Simulation summary

formula, symmetry, case, method, remark, result
isolated system of one neutral aluminum atom and one neutral technetium atom, -, "lowest electronic state found, relative to the separate atoms", scalar-relativistic LDA, not checked against measurements, pair potential V(r) at r = 1.1 Å 59.35 eV; pair potential V(r) at r = 1.2 Å 37.36 eV; pair potential V(r) at r = 1.3 Å 23.18 eV; pair potential V(r) at r = 1.4 Å 13.99 eV; pair potential V(r) at r = 1.5 Å 7.711 eV; pair potential V(r) at r = 1.6 Å 3.653 eV
Si(100)-(2×1) passivated with one H per dimer atom (two per dimer), -, "etch step (*Si)2(*SiH)SiF + HF(g) + HF(g) → (*Si)(*SiH)SiF2 + *SiH + HF(g) (HF breaking the Si-Si back bond, with a second HF as the proton's relay), 1.18 nm² cell", r2SCAN+rVV10, not checked against measurements, total binding energy of the two co-adsorbed molecules before reaction (negative if bound) -0.79 eV; reaction energy at infinite separation of both reactants and products -0.87 eV; E(adsorbed products) − E(separated reactants) -1.17 eV; product desorption energy 0.30 eV
gas-phase dissociation SnH3Ph → SnH3 + Ph, -, -, ωB97M-V//ωB97X-D3(BJ), not checked against measurements, bond dissociation energy at 0 K 3.30 eV
SiF₂CH₃(ads) → CH₃(ads) + SiF₂(ads) on TaSi₂(10-12) with Si termination, -, -, r2SCAN+rVV10//rev-vdW-DF2, the same calculation in rev-vdW-DF2 missed its lab check, activation energy from the adsorbed reactant 0.67 eV
interstitial H at the coincidence interface of C54 TiSi2(001) with Ru(0001), -, "one solute atom per 0.79 nm², matched at 1:3 surface cells, rotated by 29.9°, Ru strained by 2% and 1.4%, with a the shortest axis and c the longest", RPBE, "not checked against measurements; an idealized interface, with no sites tried inside the Ru", "segregation energy of the most favorable segregation site, with respect to an interstitial site in bulk TiSi₂ (negative for binding) -0.11 eV"
"hydroxylated (101) surface of α-cristobalite SiO₂, 4.9 OH nm⁻², all single silanols", -, "reaction O-SiMe3* + MgCp2 → O-Mg(C5H5)* + Si(C5H5)Me3 (inhibitor's displacement; following O-H* + SiMe3(NMe2) → O-SiMe3* + HNMe2; the grafted Si is bonded to one O of the surface), 1.63 nm² cell", HSE06-D3(BJ)//r2SCAN+rVV10, not checked against measurements, "activation energy from the adsorbed state 2.46 eV; transition-state energy relative to the separated reactants 1.55 eV; reverse activation energy from the adsorbed products 1.88 eV; maximum uphill energy along the full pathway through desorption, from any state to any later one 2.46 eV"
[MoO₃(C₃H₂O₄)(H₂O)]2- in aqueous media, -, "distorted octahedral, singlet, ligand bound by 2 carboxyl O; ligand, in any protonation state: malonate", ωB97M-V/SMD//B3LYP-D4 with no outer waters, -, Mo charge in Knizia's intrinsic atomic orbital scheme 1.79 e; intrinsic atomic orbital charge on the malonate ligand -1.54 e; average partial charge on an oxo oxygen atom from intrinsic atomic orbital analysis -0.78 e; net charge of the inner-sphere water molecule in the intrinsic atomic orbital basis 0.10 e; max q_IAO(H) 0.423 e
Sn at the (10-12)[1-210] symmetric tilt grain boundary in hcp Ru, -, "substituting for Ru, 5.84 solute atoms per nm²", DFT-r2SCAN, -, "smallest distance between an tin atom and any ruthenium atom 2.65 angstrom; closest Sn-Sn approach 2.70 angstrom; Sn solute Bader net charge 0.44 e; GB expansion along the plane normal, referenced to the clean GB 0.33 angstrom"
gaseous Mo(EtCp)H2⁻, -, "quintet, anion of: (ethylcyclopentadienyl)dihydridomolybdenum", ωB97M-V//ωB97X-D3(BJ), "the singlet is spin-contaminated, so the true gap may differ much; a ground state's spin is unsure", ΔE_elec(singlet − quintet) 0.31 eV
PtSi, Pnma, off-center F_Si, DFT-r2SCAN, "not checked against measurements; the crystal distorts easily, so it may depend on the cell; may depend on the cell's size", "formation energy above that of the most favorable F site, at the Pt-rich extreme where the formation energy of a native defect falls to zero 0.00 eV; formation energy above that of the most favorable F site, at the Si-rich extreme where the formation energy of a native defect falls to zero 1.10 eV; formation energy relative to the most stable F site, at the midpoint of the chemical potential range 0.54 eV"
the reaction MoO(acac)2(OH)* + H* → MoO(acac)2* + H2O* on Mo(110), -, acac: acetylacetonate, rev-vdW-DF2, "this method missed its lab check; only an estimate, as no saddle converged", activation barrier with respect to the separately adsorbed reactants 1.34 eV
the gas-phase ion-pair formation e⁻ + SOBr → SO⁺ + Br⁻ + e⁻, -, -, PBE0-D3(BJ)//ωB97X-D3(BJ), not checked against measurements, thermochemical threshold at 0 K 9.18 eV
the reaction Co(CO)3* → Co(CO)2* + CO* on Co(0001), -, -, RPBE//rev-vdW-DF2, a ligand is bound by another atom than usual; the program warned about an electronic state, activation energy from the adsorbed reactant 0.30 eV
wurtzite GaN, -, "interstitial Ag atom, net spin 1 μB at charge +2 and 0 μB at charge +1", DFT-r2SCAN, one charge would lose its carrier to a band; such values missed their lab check, "effective mode energy in charge state +2, one-dimensional +2/+1 configuration coordinate 23 meV; E(q = +1, R_eq of q = +2) − E(q = +1, R_eq of q = +1) 0.41 eV; Huang–Rhys factor S for relaxation in charge state +1 from the geometry of charge state +2 13; effective mode energy in charge state +1, one-dimensional +2/+1 configuration coordinate 24 meV; 0 K emission peak width (FWHM) for capture of a CBM electron by the +2 charge state 0.33 eV"
L10 TiGa, P4/mmm, -, LAK, not checked against measurements, "combined area of the spin-up and spin-down Fermi surfaces 30.7 Å⁻²; mean Fermi velocity v_F 5.27 ×10⁵ m/s; electronic density of states at the Fermi energy, N(E_F) 0.587 states/(eV atom)"
"near-interfacial V_O in an amorphous SiO₂/InGaZnO₄ bilayer, both layers amorphous", -, "3.3 Å into the amorphous InGaZnO4 from interface 1, at a site bonded to 1 Ga + 1 In + 2 Zn", DFT-HSE06, one site in one model; shallow levels aren't counted; includes a wider rearrangement of the stack; a lower structure may be missing, q for E_VBM ≤ E_F ≤ E_CBM in a-InGaZnO₄ 2 e
H_i close to the Si(111)–SiO₂ boundary, -, "5.3 Å into the amorphous SiO2 from interface 2, bonded to 1 O at charge +1, bonded to 1 Si at charge -1", DFT-HSE06, one site in one model, "net spin magnetic moment in charge state 0 1 Bohr magnetons; net atomic charge on the H atom from IAO population analysis, charge state 0 0.01 e; Hirshfeld spin population of the most spin-polarized atom, H, charge state 0 0.78 Bohr magnetons"
orthorhombic (Pca2_1) Hf₀.₅Zr₀.₅O₂(001) ferroelectric capacitor with Ta-terminated TaN(111) electrodes at zero bias, -, "8 cation planes thick, ordered alloy, rock-salt TaN strained to fit the film, abrupt single-domain model, polarization counted from cubic fluorite", RPBE on r2SCAN+rVV10 geometries, the same calculation in HSE06 missed its lab check; an electrode reconstructed, Φ_n (P pointing away from the interface) 0.95 eV; electron SBH at the interface on the head side of the polarization vector 1.54 eV; hole SBH at the interface on the tail side of the polarization vector 3.23 eV; Φ_p (P pointing toward the interface) 2.63 eV
monoclinic HfO2, P21/c, "Be on Hf's site, charge -2, Be relaxed off the site, like an interstitial beside a vacancy, no free-carrier scattering, 1e20 defects/cm³, axes a < b < c", r2SCAN + T-matrix and Boltzmann transport, this method missed its lab check on dopants that give free carriers; the defect's scattering is probably a little low; the host's anharmonic force constants fit less well than usual, lattice thermal conductivity κ_lat in the [100] direction at 300 K 9.98 W m-1 K-1; b-axis lattice thermal conductivity κ_lat at 300 K 10.9 W m-1 K-1; lattice contribution to the thermal conductivity normal to both the a and b axes at 300 K 8.68 W m-1 K-1
gaseous Mo(Me-amd)2⁻, -, "doublet, rearranged, anion of: bis(N,N'-dimethylacetamidinato)molybdenum", ωB97X-D3(BJ), the ion is at best metastable, distance between the closest pair of molybdenum and nitrogen atoms 2.051 angstrom
N on O's site in amorphous In-Ga oxide (In:Ga = 3:1), -, "at an O site originally bonded to In at 2.06 Å, In at 2.07 Å, In at 2.10 Å, Fermi level at the conduction band minimum, against ½N2 and ½O2", DFT-HSE06, "a learned potential made the glass; not checked against measurements, and a related check on crystals missed; one site in one model", formation energy in charge state +1 5.03 eV; formation energy in charge state -1 4.92 eV
amorphous Al₂O₃ surface bearing 7.2 OH groups per nm², -, "reaction O-H* + CoCp(CO)2 → O-Co(CO)2* + CpH (CoCp(CO)2 = dicarbonyl(cyclopentadienyl)cobalt), 1.11 nm² cell, gas at 10 Pa", transition-state theory on ωB97M-V//r2SCAN+rVV10, r2SCAN+rVV10 missed its lab check on sticking probabilities; one patch of a glass that a learned potential made; the slab has a lower form, log10 of the back-reaction rate constant in s⁻¹ at 250 °C 5.5; decadic logarithm of the reaction probability per incident molecule at 250 °C -13.3
gas-phase dissociative ionization e⁻ + TaCpCl4 → TaCpCl3 + Cl⁺ + 2 e⁻, -, -, B2GP-PLYP-D3(BJ)//ωB97X-D3(BJ), not checked against measurements, thermochemical threshold at 0 K 16.34 eV
third intermediate in the aqueous cleavage of the In-O bond of [In(OH)3-OSi(OH)3]⁻ (a cluster model of a silicate of In) by HF2⁻, -, "3 further explicit waters, etchant at 1 mol/L, a path on which the metal first binds the new group; at this point: with the bond whole and a new group other than water on the metal", ωB97M-V/SMD//B3LYP-D4, continuum solvation is poor at so high a charge, Wiberg bond order between the central In and the leaving O 0.18; partial charge on the central In from IAO population analysis 1.54 e; q_IAO(leaving O) -0.89 e